DFT results

According to r²SCAN, Cu$_{12}$Fe$_{17}$RuO$_{40}$ (space group No. 12) has a density ρ of 5.56 g/cm³, an E$_{compound}$ − E$_{competing}$ phases of 48 meV per atom, an E$_{coh}$ of 4.81 eV/atom and a density of states at the Fermi level of 0.18 per eV per atom. At the r²SCAN level, Y$_{3}$O$_{5}$ (space group No. 5) shows a density ρ of 4.79 g/cm³, an E$_{compound}$ − E$_{competing}$ phases of 94 meV per atom and an E$_{coh}$ of 6.86 eV/atom. At the r²SCAN level, ErNi2Al5 (space group Immm) shows a density ρ of 5.48 g/cm³, an E$_{compound}$ − E$_{competing}$ phases of 25 meV per atom and a density of states at the Fermi level of 0.27 per eV per atom. According to r²SCAN+rVV10, Pd6Sc5Te18 (space group C2/m) (no spin) has a density ρ of 6.79 g/cm³, an E$_{coh}$ of 3.97 eV/atom and a density of states at the Fermi level of 0.601 per eV per atom. At the r²SCAN level, Y$_{2}$WN$_{4}$ (space group No. 227) (no spin) shows a density ρ of 6.99 g/cm³ and an E$_{coh}$ of 6.34 eV/atom. According to r²SCAN, Ta$_{8}$Fe$_{16}$Zn$_{3}$Ge$_{5}$ (space group No. 123) has a density ρ of 11.44 g/cm³, an E$_{compound}$ − E$_{competing}$ phases of 127 meV per atom, an E$_{coh}$ of 5.13 eV/atom and a density of states at the Fermi level of 0.39 per eV per atom. At the r²SCAN level, FeGa$_{2}$ (space group No. 70) shows a density ρ of 7.93 g/cm³ and an E$_{coh}$ of 3.46 eV/atom. At the r²SCAN+rVV10 level, GeSi$_{2}$Se$_{6}$ (space group No. 15) shows a density ρ of 4.16 g/cm³, an E$_{compound}$ − E$_{competing}$ phases of 1 meV per atom and an E$_{coh}$ of 3.76 eV/atom.